Calculated properties

maxwellite-type NaFe(SO₄)F
functional: r2SCAN+U
density: 3.36 g/cm³
energy above competing phases: -15 meV/atom